Simulation summary

According to LDA, La₂InFeO₆ (space group R3̄) (remark: not the ground state) has a maximum atom-resolved spin moment of 4.095 μ_B.